Mo5Se9Te in Cm by MACE-MPA-0+D3(BJ) (machine-learned potential) → ΔHf -0.65 eV atom⁻¹
Pd2La2O5 in P42/m, (101) facet, 8.5 Å thick film by TASK → electron affinity χ 3.05 eV
WO3 in Pm-3m, substitutional manganese impurity at the tungsten site (MnW), substituted fraction x = 1/8 by r2SCAN → lattice constant a 3.795 Å, mean dopant–neighbour distance over the 6 closest atoms 1.893 Å, relative change in volume per atom -1.040 %
Ca5Ag4Zn in P4/mmm, (101) surface, 7.2 Å film by PBEsol → mean density of states in a window of roughly ±0.2 eV centred on EF 0.626 states/eV per atom
CaCl2-type PtO2, (110) facet, 15.9 Å thick film by LDA (remark: doubtful: it includes the strain energy of another functional's geometry) → specific surface energy 1.52 J/m2
zinc-blende HgSe in F-43m, W substituting for Hg, 1 in 16 by TM (remark: doubtful: the moment doesn't fit the electron count, so bands are partly filled on this k-mesh) → net μ_spin per cell 1.042 μB, max. atomic spin moment ms 0.742 μB
TaPO5 in P4/nmm, Ge substituting for P, 1 in 8 by vdW-DF-cx (remark: doubtful: it includes the strain energy of another functional's geometry) → substitution energy E_sub 4.49 eV
AlRu2La2 in Immm, (100) facet, 6.0 Å thick film by HSE06 → work function Φ 3.00 eV
Al2Cu2AgPt3 in Pmmm by BEEF-vdW → mean density of states in a window of roughly ±0.4 eV centred on EF 0.255 states/eV per atom
Nb4O5 in P42/nmc, substitutional zirconium impurity at the niobium site (ZrNb), substituted fraction x = 1/16 by r2SCAN → substitution energy E_sub -1.21 eV
CaAu2In in P63/mmc, (10-10) surface, 8.1 Å film by r2SCAN (remark: doubtful) → mean density of states in a window of roughly ±0.2 eV centred on EF 0.500 states/eV per atom
TaZrAlO6 in P42nm by PBEsol (remark: without LO-TO splitting) → ω_max(Γ) 827 cm^-1